{"formula": "In3Te", "sg": "Imm2, No. 44", "xc": "r²SCAN+rVV10", "In–Te nearest-neighbor distance [angstrom]": 3.04}
{"formula": "ZrRhPdSn", "sg": "F-43m, No. 216", "xc": "r²SCAN", "Rh–Sn nearest-neighbor distance [angstrom]": 2.83, "Zr–Pd nearest-neighbor distance [angstrom]": 2.83, "Zr–Rh nearest-neighbor distance [angstrom]": 2.83}